{"compound": "Ca3PbSe4", "space_group": "Pmmm", "method": "PBEsol", "V/N [Å^3/atom]": 26.3}
{"compound": "Pt3NiGeSi3", "space_group": "Pm", "system": "uniaxial strain ∥ [100]: +2%", "method": "PBEsol", "V/N [Å^3/atom]": 14.5}
{"compound": "Ti2SSe3", "space_group": "P3m1", "method": "GFN1-xTB (tight binding)", "remark": "doubtful: it relaxed to a cell whose proportions differ from the given one's by over 8%; without LO-TO splitting", "highest Γ-point phonon frequency [cm⁻¹]": 302}
{"compound": "GaAlAs2", "space_group": "P3m1", "method": "PET-MAD-S 1.6 (machine-learned potential)", "single-crystal elastic constant C44 [GPa]": 32.36, "Poisson's ratio (Hill)": 0.251, "empirical Vickers hardness estimate [GPa]": 6.039, "polycrystalline longitudinal elastic wave velocity v_l [km/s]": 5.190, "aggregate shear-wave velocity V_S [km/s]": 2.991, "Debye temperature derived from elastic moduli [K]": 348.2}
{"compound": "In2AsSb", "space_group": "P-4m2", "method": "SCAN", "remark": "doubtful: it includes the strain energy of another functional's geometry", "E_f [eV per atom]": -0.23}
{"compound": "zinc blende CdSe", "system": "-1% (001) biaxial strain", "method": "PBE", "lowest zone-center optical phonon frequency (negative if imaginary) [cm⁻¹]": 158.9}
{"compound": "Ga5PAs4", "space_group": "I-4", "system": "+1.5% (001) biaxial strain", "method": "PBE", "cell length a [Å]": 9.144, "c-axis lattice parameter [Å]": 5.625, "density [g cm⁻³]": 4.797, "average distance from each atom to its closest neighbor [Å]": 2.455, "minimum first-shell coordination distance d_min of As [Å]": 2.495, "longest As bond length in the first coordination shell [Å]": 2.503}
{"compound": "CdTiN2", "space_group": "R-3m", "method": "revPBE", "electron band mass [m_e]": 1.19}
{"compound": "dolomite-type SrB2SnO6", "system": "+1% (0001) biaxial strain", "method": "HSE06@PBE", "calculated bandgap [eV]": 5.30}
{"compound": "LaTaO4", "space_group": "I-4m2", "system": "lattice fixed to that of YTaO4", "method": "PBE0@PBE", "calculated smallest valence-to-conduction band gap at the same k-point [eV]": 5.296}
{"compound": "PbGeMo2Te6", "space_group": "R3", "method": "rev-vdW-DF2", "V/N [Å^3/atom]": 29.8}
{"compound": "Ru6Ir", "space_group": "P-3m1", "system": "+0.8% (10-10) biaxial strain", "method": "GFN1-xTB (tight binding)", "E_strain [meV/atom]": 2.913, "average in-plane stress (tensile positive) [GPa]": 3.501}
{"compound": "Ge2NF", "space_group": "Aem2", "system": "at p = 3 GPa", "method": "rev-vdW-DF2", "V/N [Å^3/atom]": 14.1}
{"compound": "zinc blende SiGe", "method": "PBEsol+SOC", "V/N [Å^3/atom]": 21.5}
{"compound": "Nb6CN2", "space_group": "P312", "method": "PET-MAD-S 1.6 (machine-learned potential)", "lowest zone-center optical phonon frequency (negative if imaginary) [cm⁻¹]": 108.7}
{"compound": "CdHgSeTe", "space_group": "Pmm2", "method": "PBE", "density [g cm⁻³]": 6.460, "average distance from each atom to its closest neighbor [Å]": 2.756, "cell length a [Å]": 4.558, "lattice constant b [Å]": 4.566, "c-axis lattice parameter [Å]": 6.418, "minimum nearest-neighbour distance for Hg [Å]": 2.750}